DFT results

Compound & Symmetry & System & Method & Result & lab value \\
\hline
two-layer pseudowollastonite (monocalcium silicate) & - & +1% (001) biaxial strain & PBEsol & min. optical phonon freq. at Γ (imag. as negative) 55.07 cm^-1; ε$_∞$ (isotropic average) 2.896; orientationally averaged refractive index in the long-wavelength limit 1.702 & unstrained CaSiO3 (pseudowollastonite, C2/c): refractive index 1.611 (at 589 nm) \\
ordered Fe$_3$Al$_{0.5}$Ga$_{0.5}$Si$_2$ & I4/mmm & uniaxial [001] strain of +1.5% & PET-MAD-S 1.6 (machine-learned potential) & min. optical phonon freq. at Γ (imag. as negative) 161.8 cm^-1 & - \\
MnW$_3$ & Cmmm & - & PBEsol & min. optical phonon freq. at Γ (imag. as negative) 87.29 cm^-1 & - \\
TiWSiGe$_3$ & C2 & - & PBEsol & min. optical phonon freq. at Γ (imag. as negative) 109.2 cm^-1; electron-phonon mass enhancement parameter λ 0.543; electronic mean free path at T = 300 K 4.397 nm & - \\
CrZnF$_6$ & R-3 & uniaxial [0001] strain of +1.2% & PBEsol & min. optical phonon freq. at Γ (imag. as negative) 111.3 cm^-1 & - \\
PbSn$_2$Si & I-42d & under uniaxial strain of +2% in the [110] direction, other dimensions fixed & PBEsol & min. optical phonon freq. at Γ (imag. as negative) 30.60 cm^-1 & - \\
Ir$_4$YCa & F-43m & - & PET-MAD-S 1.6 (machine-learned potential) & min. optical phonon freq. at Γ (imag. as negative) 54.67 cm^-1 & - \\
VAu$_3$S$_3$Se & R3m & - & LDA+U & min. optical phonon freq. at Γ (imag. as negative) 30.88 cm^-1 & - \\
Sb2OSeS & P1 & - & PBEsol & min. optical phonon freq. at Γ (imag. as negative) 29.52 cm^-1 & - \\
ZnSiN2 & I-42d & - & PBEsol & min. optical phonon freq. at Γ (imag. as negative) 178.8 cm^-1 & - \\
L12 InNi$_3$ & - & - & r2SCAN & min. optical phonon freq. at Γ (imag. as negative) 138.0 cm^-1 & - \\
CuC$_2$N$_2$Se$_2$ & P-1 & lattice fixed to that of CuC$_2$N$_2$S$_2$ & r²SCAN+D3(BJ) & min. optical phonon freq. at Γ (imag. as negative) 52.80 cm^-1 & - \\
Zr$_4$N & Pm-3m & - & PBEsol & min. optical phonon freq. at Γ (imag. as negative) 166.8 cm^-1 & - \\
NaInSnF6 & P312 & +1% biaxial strain in the (0001) plane & SevenNet-0 (machine-learned potential) & min. optical phonon freq. at Γ (imag. as negative) 50.69 cm^-1 & - \\
H$_2$HgNCl & Pmma & uniaxial [010] strain of +1% & r²SCAN+D3(BJ) & min. optical phonon freq. at Γ (imag. as negative) 44.82 cm^-1 & - \\
Ir$_3$Zr$_2$Mg & P4/mmm & - & PBEsol & min. optical phonon freq. at Γ (imag. as negative) 82.44 cm^-1 & - \\
MoVGe$_4$ & C2/m & - & HSE06 & min. optical phonon freq. at Γ (imag. as negative) 140.8 cm^-1 & - \\
La2Ni3Si & P-6m2 & - & SevenNet-l3i5 (machine-learned potential) & min. optical phonon freq. at Γ (imag. as negative) 63.56 cm^-1 & - \\
PtCuCaSi$_2$ & I-4m2 & - & PBEsol & min. optical phonon freq. at Γ (imag. as negative) 95.69 cm^-1 & - \\
rhombohedral boron nitride & - & uniaxial [11-20] strain of +1% & rev-vdW-DF2 & min. optical phonon freq. at Γ (imag. as negative) 742.5 cm^-1; average lattice thermal conductivity at 300 K 292.9 W m-1 K-1; κ$_L$ perpendicular to c at 300 K 435.0 W m-1 K-1; orientation-averaged phonon thermal conductivity at 300 K for isotopically pure material 342.8 W m-1 K-1 & unstrained BN (cubic, F-43m): thermal conductivity 748 W/(m K) (300 K); unstrained BN (h-BN, P63/mmc): thermal conductivity 602 W/(m K) (in the basal plane, 298 K, trilayer, uncertainty 247) \\
ZrCdAg$_2$S$_4$ & I-42m & -0.5% (100) biaxial strain & PBEsol & min. optical phonon freq. at Γ (imag. as negative) 29.37 cm^-1 & - \\
germanium ditelluride (GeTe$_2$) & P4$_1$2$_1$2 & - & r2SCAN & min. optical phonon freq. at Γ (imag. as negative) 27.65 cm^-1 & - \\
Cd$_2$BaCs$_2$Se$_4$ & C2/m & uniaxial [100] strain of +1.2% & PBEsol & min. optical phonon freq. at Γ (imag. as negative) 34.29 cm^-1; ε$_∞$ (isotropic average) 5.191; orientationally averaged refractive index in the long-wavelength limit 2.279 & - \\
Cd$_2$Sc & P6/mmm & - & r2SCAN & min. optical phonon freq. at Γ (imag. as negative) 61.13 cm^-1 & - \\